## TiMn2 (R-3m), double counting: fixed, kelvin: 300
PBEsol+DMFT at 300 K with a fixed double counting results
proportion of states on the magnetic ions at the poorer edge of the DMFT band gap, defined as 0 if the gap is absent or set by a broad band: 0.0 %

## triclinic iron phosphate (P-1, no. 2)
r2SCAN+U results
magnetic moment: 0.00 μ_B/atom

## C14 Mg2Y
PBE results
G: 23 GPa
Young's modulus: 58 GPa

## LiNi3Si (R3m)
r2SCAN results
mass density: 6.78 g/cc
decomposition energy (negative if stable): 38 meV/atom
energy of cohesion: 4.39 eV/atom
Fermi-level density of states: 0.68 per eV per atom

## monoclinic FO6U3 (C2/m, no. 12)
r2SCAN results
atomic volume: 12.2 Å³ per atom

## orthorhombic Li2NiO3 (Immm, no. 71)
r2SCAN results
mass density: 4.26 g/cc
decomposition energy (negative if stable): 110 meV/atom
energy of cohesion: 4.28 eV/atom
Fermi-level density of states: 0.13 per eV per atom

## orthorhombic B2HfOs2 (Fddd, no. 70), non-spin-polarized
r2SCAN results
atomic volume: 13.6 Å³ per atom

## rhombohedral aluminum carbide
PBE results
formation enthalpy: -0.09 eV/atom
lab value: formation enthalpy = -209 kJ/mol (298 K)

## TlCoMn3O8 (R-3m)
r2SCAN+rVV10 results
atomic volume: 14.0 Å³ per atom

## trigonal thallium bismuth selenide (P-3m1, no. 164)
r2SCAN+rVV10 results
atomic volume: 30.3 Å³ per atom

## calcium-ferrite-type Cr2NaO4
r2SCAN+U results
magnetic moment: 0.71 μ_B/atom

## tetragonal CsFrSe2 (I-4m2, no. 119)
r2SCAN results
mass density: 3.65 g/cc
decomposition energy (negative if stable): 141 meV/atom

## tetragonal O5S2Tb2Ti2 (I4/mmm, no. 139)
HSE06 results
remark: 4f levels left out
theoretical Eg^dir: 1.84 eV

## monoclinic CsO8P2Ru (C2/m, no. 12)
r2SCAN results
magnetic moment: 0.00 μ_B/atom

## orthorhombic Cl6MnNi2 (Pnnm, no. 58)
r2SCAN+U+rVV10 results
formation enthalpy: -1.19 eV/atom

## orthorhombic CuO5Ra4 (Cmcm, no. 63)
r2SCAN+rVV10 results
mass density: 8.35 g/cc
decomposition energy (negative if stable): 17 meV/atom
energy of cohesion: 4.79 eV/atom

## orthorhombic Hf3NSb (Cmcm, no. 63)
r2SCAN+rVV10 results
magnetic moment: 0.00 μ_B/atom

## monoclinic BiF6GaK2 (P2/m, no. 10)
HSE06 results
theoretical band gap Eg: 0.66 eV

## tetragonal Ba2NaO4Sc (P4/mmm, no. 123)
HSE06 results
theoretical band gap Eg: 1.98 eV

## trigonal GeMn2O6 (P-31m, no. 162)
r2SCAN results
atomic volume: 9.0 Å³ per atom

## triclinic P4Pb3Rb4S15 (P1, no. 1)
PBEsol results
theoretical band gap Eg: 2.14 eV

## monoclinic NaNiO4Ti (P21/m, no. 11)
r2SCAN results
magnetic moment: 0.14 μ_B/atom

## tetragonal NiSbZn (P4/nmm, no. 129), non-spin-polarized
r2SCAN results
formation enthalpy: -0.19 eV/atom

## K2NiF4-type La2NiO4
r2SCAN+U fit to orders results
magnon band width W_mag (fit to spin configurations): 128 meV
Weiss temperature θ from a fit to spin-configuration energies: -580 K
magnon speed from a fit to the energies of magnetic configurations: 52.8 km s⁻¹
mean-field Néel temperature T_N from energy mapping: 505 K
lab value: La2NiO4 (phase not stated): Curie-Weiss temperature = -500 K (approximate, high-temperature Curie-Weiss fit, magnetic susceptibility)

## triclinic AgSSbSe (P-1, no. 2)
r2SCAN+rVV10 results
formation enthalpy: -0.24 eV/atom

## LiFeP3O9 (P1)
r2SCAN+U results
remark: the magnetic order is undecided
maximum local magnetic moment: 3.45 μB
μ_0M_s: 0.00 T
FM stabilisation energy against the most favourable competing order: 0.0 meV per magnetic atom

## NaLaNiMoO6 (R3)
r2SCAN+U results
magnetic moment: 0.00 μ_B/atom

## ilmenite-type ZnSiO3 (R-3)
HSE06 results
theoretical band gap Eg: 5.96 eV

## cubic MgOsSiTi (F-43m, no. 216)
PBE results
atomic volume: 14.5 Å³ per atom

## tetragonal PdRb2S6 (P42/m, no. 84)
r2SCAN+rVV10 results
magnetic moment: 0.00 μ_B/atom

## orthorhombic hexavanadium tridecaoxide (Fmmm, no. 69)
r2SCAN results
remark: the magnetic order is undecided
magnetic moment: 0.00 μ_B/atom

## tetragonal CoCsCuS2 (I-4m2, no. 119)
r2SCAN+rVV10 results
maximum local magnetic moment: 2.16 μB
μ_0M_s: 0.00 T
FM stabilisation energy against the most favourable competing order: -103 meV per magnetic atom